Cu4Mg3MoO8 [R-3m] (temperature: 300, grain: 50, mass of: Mo, mass: 24.3) was studied in Boltzmann equation in r²SCAN+U, with Mo's mass set to 24.3, where its share of the heat-carrying phonons' scattering that is by four-phonon collisions at 300 K by the Boltzmann equation in r2SCAN+U, with one element's mass changed equals 18.2 %, its free path beyond which half of the heat is carried at 300 K by the Boltzmann equation in r2SCAN+U, with one element's mass changed equals 7.7 nm, its lattice thermal conductivity along a at 300 K by the Boltzmann equation in r2SCAN+U, with one element's mass changed equals 3.95 W/(m K), its lattice thermal conductivity along b at 300 K by the Boltzmann equation in r2SCAN+U, with one element's mass changed equals 3.95 W/(m K), its lattice thermal conductivity along c at 300 K by the Boltzmann equation in r2SCAN+U, with one element's mass changed equals 6.32 W/(m K) and its mean lattice thermal conductivity in grains of 50 nm at 300 K by the Boltzmann equation in r2SCAN+U, with one element's mass changed equals 4.09 W/(m K).